Q: What does AM05 give for CdZnTe2 (space group P-4m2)?
A: The computed band gap is 0.93 eV.

Task: estimate the GW (G0W0 from LDA) result for tetragonal perovskite PbTiO₃ (+1.6% biaxial strain in the (001) plane).
Answer: computed band gap 3.12 eV

Task: estimate the GW (G0W0 from PBE) result for trigonal InScN₂ (indium scandium nitride) (space group P3m1, trigonal) (on the lattice of InAlN2).
Answer: computed band gap 2.79 eV

Q: What does PBE give for tetragonal Si₂Bi₂O (space group I4/mmm, tetragonal) (on the lattice of Si2Sb2O)?
A: The computed band gap is 0.00 eV.

Experimentally, unstrained BaTiO3 (Pm-3m) has a band gap of 3.41 eV (thermal gap from high-temperature equilibrium conductivity (above 600 C), conductivity minimum vs PO2).
Q: What does HSE06 give for cubic BaTiO₃ (barium titanium oxide) (space group Pm3̄m, cubic) (on the lattice of PbTiO3)?
A: The computed band gap is 3.32 eV.

Task: estimate the PBEsol result for trigonal AlB₃N₂As₂ (space group P3m1, trigonal).
Answer: computed band gap 0.00 eV

Experiment gives CaS (Fm-3m) a band gap of 4.41 eV.
Q: What does LDA give for hexagonal CaS (calcium sulfide) (space group P6₃/mmc, hexagonal)?
A: The computed band gap is 2.55 eV.

Task: estimate the r²SCAN0 result for cubic CTiO₄ (space group F4̄3m, cubic).
Answer: computed band gap 6.26 eV

Task: estimate the rev-vdW-DF2 result for Sn5C4Ge (space group R3m) (+0.75% biaxial strain in the (0001) plane).
Answer: computed band gap 0.00 eV

Task: estimate the GW (G0W0 from PBE) result for monoclinic NaOH (space group P21/m).
Answer: computed band gap 5.87 eV

Task: estimate the r2SCAN result for kesterite Ag₂ZnSnS₄.
Answer: computed band gap 0.96 eV

Q: What does r2SCAN give for orthorhombic LiCo₂O₄ (lithium cobalt oxide) (space group Imma, orthorhombic)?
A: The computed band gap is 0.38 eV.

Q: What does PBE0@PBE give for Sn3S5Se (space group P3m1)?
A: The computed band gap is 2.16 eV.

Q: What does GW (G0W0 from PBE) give for hexagonal YAlO3 (space group P63/mmc)?
A: The computed band gap is 5.60 eV.

Q: What does PBE0 give for monoclinic TiSiO₄ (space group P2₁, monoclinic) (on the lattice of GeSiO4)?
A: The computed band gap is 6.39 eV.

Q: What does PBE+D3(BJ) give for Hf3VS8 (space group P2/m)?
A: The computed band gap is 0.00 eV.